DFT (PBE) gives Ga₇Zr₂Ge in Imm2 (NSP calculation) a mean atomic volume of 18.1 Å^3/atom.